- orthorhombic Y₄C₅ (space group Pbam), isolated Ge impurity: r2SCAN E_sol(Ge_C) -0.18 eV, enthalpy of solution of Ge substituting for C at the solubility limit 1.79 eV, change in supercell volume on replacing one carbon atom with germanium 13.1 Å³